| formula | space group | method | compression modulus [GPa] |
|---|---|---|---|
| ordered Ga0.5Al0.5P | C2/m | GFN1-xTB (tight binding) | 57 |